DFT results

Au at the fcc Cu Σ13 (320)[001] symmetric tilt boundary (replacing Cu at the most open boundary site, coverage of one solute atom per 0.69 nm²) was studied in DFT (r2SCAN) (remark: this method missed its lab check), where its E_seg vs. substitutional solute in bulk Cu (E_seg < 0: segregation favored) equals -0.65 eV.